Computed values

Sr2HfBiO6(010) surface [P21/c, No. 14], 8.9 Å thick layer
functional: HSE06
remark: doubtful: it includes the strain energy of another functional's geometry
specific surface energy: 0.7 J/m²

HfSiGe5C7 [Cm]
functional: PBEsol
calculated band gap: 1.3 eV

ordered GaTe0.5S0.5 [C2/m, No. 12], ultrathin sheet, 1L
functional: HSE06+D3
nearest-neighbor distance averaged over all atoms: 2.422 Å
thickness d from the bottommost to the topmost atom: 5.199 Å
a-axis lattice constant: 3.854 Å
b: 6.601 Å

Sc4NiCu3 [P4/mmm, No. 123], neutral Ni_Cu defect (site 2 of 2), 32-atom simulation cell
functional: r²SCAN
average outward movement of the atoms coordinating the defect site: -0.034 Å
largest host-atom relaxation distance: 0.038 Å